Computed values

[r2SCAN + T-matrix and Boltzmann transport] ZnInGaO4 in R3m, interstitial As, ordered model, charge +3, no free-carrier scattering, 1e20 defects/cm³ (remark: this method missed its lab check on dopants that give free carriers; the defect's scattering is probably a little low; the real, disordered material conducts heat much less well; rough, as an atom is too loosely held to be harmonic): average phonon-defect scattering rate at 0.5 THz = 150 ns⁻¹, average phonon-defect scattering rate at 1 THz = 6.2 ns⁻¹, average phonon-defect scattering rate at 1.5 THz = 55 ns⁻¹, average phonon-defect scattering rate at 2 THz = 130 ns⁻¹, average phonon-defect scattering rate at 3 THz = 120 ns⁻¹, average phonon-defect scattering rate at 4 THz = 150 ns⁻¹